First-principles data

* gaseous Nb(OMe), name: methoxoniobium: ωB97M-V//ωB97X-D3(BJ) ΔE for cation relaxation from the neutral equilibrium structure -0.42 eV, energy change of the anion on relaxation from the neutral geometry -0.02 eV
* gaseous SbCl2(NHMe), name: dichloro(methylamido)antimony: ωB97M-V//ωB97X-D3(BJ) (remark: the ion is at best metastable) ΔE for cation relaxation from the neutral equilibrium structure -0.73 eV
* gaseous BH3(thf), name: trihydrido(tetrahydrofuran)boron: ωB97M-V//ωB97X-D3(BJ) ΔE for cation relaxation from the neutral equilibrium structure -1.58 eV
* gaseous HfCpBr, name: bromo(cyclopentadienyl)hafnium: ωB97M-V//ωB97X-D3(BJ) (remark: a ground state's spin is unsure; spin-contaminated) ΔE for cation relaxation from the neutral equilibrium structure -0.20 eV, energy change of the anion on relaxation from the neutral geometry -0.03 eV